DFT results

H₂O₂ + Si(OH)(SiH₃)₂(SnH₃) → H₂O + Si(OH)(SiH₃)(SnH₃)(OSiH₃) (in water), in pure water, 1 M undissociated molecules, continuum solvation only; ωB97M-V/C-PCM//B3LYP-D4 (remark: checked against only a few measurements); Gibbs energy of reaction at 25 °C: -517.2 kJ/mol